{"compound": "WF6 on clean AlN(10-10)", "system": "undissociated, 1.08 molecules/nm²", "method": "r2SCAN+rVV10", "remark": "partly dissociated, with a bond stretched by over 18%; at best metastable, as a reacted form is lower in r2SCAN+rVV10", "shortest interfacial F-Al bond, adsorbate F to substrate Al [Å]": 1.76, "shortest interfacial W-N bond, adsorbate W to substrate N [Å]": 1.86, "largest W-F bond length change, adsorbed minus free molecule [Å]": 0.363}
{"compound": "HfO2", "space_group": "Pca21", "system": "interstitial B", "method": "hybrid DFT (HSE06)", "remark": "a lower state may be missing; this method missed its lab check", "upper limit of the stable charge-state range [e]": 3, "lowest stable net charge [e]": -1}
{"compound": "W(110) with 3.5 Cl per nm² on its terrace", "system": "etch step *WOCl3 + *Cl → WOCl4(g) (the W is an adatom, and takes Cl from the terrace), 1.13 nm² cell", "method": "r2SCAN+rVV10", "remark": "not checked against measurements; its electronic state is in doubt", "E_des of the product from its lowest-energy adsorbed state found [eV]": 5.13}
{"compound": "3R-MoS2", "system": "Na replacing Mo (NaMo)", "method": "r2SCAN+rVV10 with HSE06 band edges", "upper limit of the stable charge-state range [e]": 0.00}
{"compound": "decomposition of adsorbed MoO2(NH)Br2 to adsorbed MoO2Br2 and NH over the Mo/N-terminated (001) surface of β-Mo2N", "method": "rev-vdW-DF2", "remark": "this method puts whole depositions too far uphill", "ΔE_rxn (species adsorbed separately) [eV]": -1.42}
{"compound": "bare a-Al2O3 surface", "system": "surface O atom (bonded to H and 2 Al; level with the adsorbate-free surface's top heavy atom) beside reacted H2S (split into SH (on Al) and H (on O)), adsorption density 0.90 nm⁻²", "method": "r2SCAN ΔSCF on r2SCAN+rVV10 geometries", "remark": "its lab check passed, but had no case like this; one small patch, and a learned potential made the glass; other products may be lower", "O 1s core-level binding energy (CLBE, from the surface's pre-adsorption vacuum level, aligned to one measured peak) [eV]": 538.90, "O 1s binding energy shift relative to the substrate peak [eV]": 2.03, "ΔBE_initial(O 1s) vs. substrate peak [eV]": 1.20, "final-state (screening) contribution to the O 1s binding energy shift from the substrate line [eV]": 0.83}
{"compound": "HBr adsorbed on a clean amorphous InGaZnO4 surface", "system": "coverage 0.86 per nm², reacted: split into Br (on Zn) and H (on O), 1 Br-H bond opened", "method": "rev-vdW-DF2//r2SCAN+rVV10", "remark": "not checked against measurements; one small patch, and a learned potential made the glass", "adsorption energy with surface reaction, referenced to the gas-phase molecule (exothermic negative) [eV]": -2.47}
{"compound": "β-Si3N4(0001) surface with 6.0 NH2 and 6.0 NH groups per nm²", "system": "N atom (in H7HfIN3Si; bonded to 2 H and Hf; accepting an H bond from N; one of 2 alike) of the adsorbed product of the step Hf-N-H* + SiH2I2 → Hf-N-SiH2I* + HI (earlier: HfCl4 binds at N-H and loses Cl as HCl, then NH3 replaces the grafted group's Cl with NH2, releasing HCl (three times)), adsorption density 0.67 nm⁻²", "method": "HSE06 ΔSCF on r2SCAN+rVV10 geometries", "remark": "not checked against measurements; the product may have lower forms", "nitrogen 1s core-electron binding energy shift (ΔCEBE) from N bonded to 3 H in gaseous NH3 [eV]": -4.75}
{"compound": "reaction cyclo[CH(SiH)CHCHCHCH]* → cyclo[CH(Si)CHCHCHCH]* + H* on Ni/Si-terminated NiSi(010) (axes b < a < c)", "method": "RPBE//rev-vdW-DF2", "forward barrier E_a,fwd, referenced to the adsorbed reactant [eV]": 0.64}
{"compound": "4H-SiC", "space_group": "P6_3mc, hexagonal", "system": "interstitial K (K_i) diffusion, path: the lowest for long-range travel within one plane, charge +1", "method": "DFT (r2SCAN)", "remark": "depends on the cell's size; not checked against measurements", "migration barrier E_m [eV]": 1.78, "migration volume (positive if pressure raises the barrier) [Å³]": 0.5, "biaxial strain sensitivity of the activation energy for migration, (001) plane, tension positive [meV/%]": 110, "lower limit over orientations of the slope of hopping barrier versus tensile strain, uniaxial loading along [100] [meV/%]": 36, "highest change in migration barrier per unit tensile strain over all orientations, uniaxial stress along [100] [meV/%]": 48}
{"compound": "the antiphase boundary on (3 1 0) with displacement vector 1/2[1 -1 1] in CsCl-type ScAl", "method": "DFT (PBEsol)", "remark": "not checked against measurements", "antiphase boundary energy [J/m^2]": 0.711}
{"compound": "the reaction Ir(CH2CHCHCH2)Cp(g) + 5/8 CH3OH(g) → Ir(s) + 9/4 CH2CHCHCH2(g) + 5/8 CO(g)", "method": "ωB97M-V with measured sublimation enthalpies", "remark": "this method missed its lab check", "298 K reaction enthalpy [eV]": 0.47}
{"compound": "1T-PtS2 (monolayer, free-standing), defect: S adatom", "method": "hybrid DFT (HSE06)", "remark": "the defect holds the carrier little better than the perfect sheet does; such values missed their lab check", "acceptor ionization energy (1-/0) [eV]": 2.86, "acceptor level (1-/0) below E_c [eV]": -0.17, "defect level ε(0/-1) with respect to the vacuum level [eV]": -4.16}
{"compound": "a-SiO2 with 4.1 surface OH sites per nm²", "system": "band of the O-H stretch of hydrogen-bonded OH bonded to Si (the 2nd highest in wavenumber of 3 such; one mode per cell) at the reacting site before the step O-H* + HfCl4 → O-HfCl3* + HCl, 1.5 nm² surface cell", "method": "rev-vdW-DF2", "remark": "not checked against measurements; one small patch, and a learned potential made the glass", "infrared intensity I_⊥ (per cell, field perpendicular to the surface plane) [km/mol]": 0.1}
{"compound": "gas-phase reaction AsH2(SH) → AsH2 + SH", "method": "PBE0-D3(BJ)", "reactant As-S distance to the leaving group [Å]": 2.244, "sum of Wiberg-Mayer bond orders to the leaving ligand": 1.00, "relaxed stretching force constant of the bond being broken [N/m]": 206, "atoms-in-molecules (AIM) charge on the leaving ligand in the reactant [e]": -0.32, "vertical electronic dissociation energy (unrelaxed fragments) [kJ mol⁻¹]": 269}
{"compound": "ligand dissociation Ni(CH3CH(CH3)NC(CH3)NC(CH3)CH3)* → Ni* + CH3CH(CH3)NC(CH3)NC(CH3)CH3* on the mixed Al/Ni-terminated (110) face of NiAl", "method": "optB88-vdW//rev-vdW-DF2", "remark": "this method puts whole depositions too far uphill", "ΔE_rxn (species adsorbed separately) [eV]": 0.33}
{"compound": "the gas-phase reaction BMe2(CH2SiMe3) → BMe2 + CH2SiMe3", "method": "r2SCAN-D4//PBE0-D3(BJ)", "remark": "not checked against measurements", "bond dissociation enthalpy at 298 K [kJ mol⁻¹]": 407.5}
{"compound": "HfO2 in the monoclinic P21/c phase with cation-site fractions of 6.25% Y and 3.12% Si and a compensating O-site vacancy fraction of 1.56%", "system": "stress-free, Hf29Y2SiO63 SQS supercell, one configuration", "method": "r2SCAN+rVV10", "cell angle beta [degrees]": 99.3, "unit-cell volume per cation site [Å³]": 34.67}
{"compound": "Mo(CO)(NO) adsorbed on the Mo (110) facet", "method": "rev-vdW-DF2", "intramolecular C–O bond length of the adsorbed species [Å]": 1.30, "intramolecular Mo–N bond length of the adsorbed species [Å]": 2.09, "intramolecular N–O bond length of the adsorbed species [Å]": 1.44}
{"compound": "SiMe3Cl adsorbed on fluorinated rutile TiO2(110), with 5.2 terminal F and 5.2 bridging F per nm²", "system": "undissociated, 0.87 molecules/nm²", "method": "r2SCAN+rVV10", "remark": "not checked against measurements; depends on the slab's thickness; the surface is metastable, as it has a lower form", "E_ad (negative values indicate attraction to the surface) [eV]": -0.38}
{"compound": "adsorbate-free Si(001)-(2x1)", "system": "band of the antisymmetric deformation of SnH3 bonded to Si (2 modes per cell) at the reacting site after the step SnH4(g) → SnH3* + H* (at the two atoms of one dimer (bare Si and bare Si)), 2.4 nm² surface cell", "method": "DFT (PBEsol)", "remark": "not checked against measurements; the product may have lower forms", "infrared intensity I_⊥ (per cell, field perpendicular to the surface plane) [km/mol]": 7.8}
{"compound": "lone iridium (Ir) atom on free-standing pristine graphene, lattice stretched 4% in both in-plane directions", "system": "adsorption site, 72-atom periodic sheet", "method": "r2SCAN+rVV10", "work function of the face carrying the atom [eV]": 4.38}
{"compound": "gaseous NS", "system": "name: nitrogen monosulfide", "method": "B2GP-PLYP-D3(BJ)//ωB97X-D3(BJ)", "adiabatic electron affinity (AEA) [eV]": 1.23}
{"compound": "gas-phase reaction Bi(OtBu)3 + HF → BiF(OtBu)2 + tBuOH", "method": "transition-state theory on r2SCAN-D4//PBE0-D3(BJ)", "remark": "not checked against measurements; the saddle lies below the separated products; the reactants first form a complex; the barrier from the reactants' complex may be much higher; at the collision or kT/h limit", "common logarithm of the pseudo-unimolecular rate constant in s⁻¹ at 200 °C with the co-reactant at 100 Pa": 6.9}